Calculated properties

[GGA-PBEsol] Y₄Ir₂Pd (R3̄m), (101̄1) slab, 8.2 Å thick: work function = 2.80 eV
[r²SCAN] Pd₂B (Pnnm), Au on the Pd site, 1 out of 16: near-Fermi-level density of states (DOS, window half-width ≈ 0.4 eV) = 0.249 states/eV per atom
[DFT-LDA] VMo₂C₂ (R3̄m), (112̄0) slab, 10.3 Å thick: near-Fermi-level density of states (DOS, window half-width ≈ 0.2 eV) = 0.713 states/eV per atom
[r²SCAN] TiIr₂ (Cmmm), (010) slab, 17.7 Å thick: average nearest-neighbour interatomic distance = 2.668 Å, slab thickness between the outermost nuclei = 15.75 Å, minimum atomic pair distance r_min = 2.631 Å
[GGA-PBEsol] La₂YRhPd₂Sn₃ (Amm2), (010) slab, 19.6 Å thick: work function = 2.77 eV
[HISS] Ba₂MnB₂O₆ (C2/m), (100) slab, 12.5 Å thick (remark: not the ground state): highest spin magnetic moment among all atomic sites = 4.489 μ_B
[HSE] ordered InAs₀.₄Sb₀.₆ (Cm), (010) slab, 9.0 Å thick: E_vac − E_VBM = 5.06 eV
[BEEF-vdW] Ca₂Zn₄AlGe₃ (P4̄m2): near-Fermi-level density of states (DOS, window half-width ≈ 0.4 eV) = 0.201 states/eV per atom